First-principles data

- rhombohedral Ca2RhAl3 (R-3m): MACE-MPA-0 (machine-learned potential) E_f -0.5 eV per atom
- Hf2ZrS5Se (Cm): optB88-vdW E_f -1.8 eV per atom
- tetragonal Al4NPAs2 (P-42m): r²SCAN E_f -0.7 eV per atom
- cubic Ti3SnH (Pm-3m): r2SCAN+SOC E_f -0.5 eV per atom
- Cu2C (Fm-3m): r²SCAN E_f 0.9 eV per atom
- triclinic ScPS4 (scandium thiophosphate) (P-1): LDA E_f -1.1 eV per atom
- antiperovskite Ba3SnO (Pm-3m): LDA E_f -1.6 eV per atom
- monoclinic LuYO4 (Cm): BLYP E_f -3.1 eV per atom
- tetragonal BeHg4Se5 (I-4): r²SCAN E_f -0.4 eV per atom
- tetragonal Ir2InSn (P4/mmm): PET-OMAD-S (machine-learned potential) E_f 0.0 eV per atom
- trigonal HfMo3Se2Te6 (P3m1): r2SCAN+rVV10 E_f -0.5 eV per atom
- hexagonal MgPd2Ag3 (P6/mmm): HSE06 E_f -0.1 eV per atom
- orthorhombic Sc2C (discandium carbide) (Pnnm): PBEsol E_f -0.4 eV per atom
- trigonal BaMgS2O8 (P-3m1): PBEsol E_f -2.2 eV per atom
- cubic MgZrCuAg (F-43m): r2SCAN+SOC E_f -0.1 eV per atom
- CdZn4Te5 (Imm2): PET-OMAD-S (machine-learned potential) E_f -0.4 eV per atom